Computed values

When NiCu4Al2(010) surface (Cm, No. 8) (t_film = 5.4 Å) is calculated with r²SCAN (remark: doubtful), the density of states within about 0.2 eV of the Fermi energy is 0.341 states/eV per atom.
We ran GGA-PBEsol on SrIrCuZn(11-20) surface (R3m, No. 160) (t_film = 4.3 Å) and found that its density of states within about 0.2 eV of the Fermi energy is 0.530 states/eV per atom.
We ran PBEsol+D3 on a (110) slab of SrCa2Al (ca. 8 Å thick, in the ordered crystal's own setting) and found that its density of states within about 0.2 eV of the Fermi energy is 0.946 states/eV per atom.
When HfZr2CN2 (I4/mmm, No. 139) is calculated with r2SCAN+D3(BJ), the density of states within about 0.2 eV of the Fermi energy is 0.250 states/eV per atom.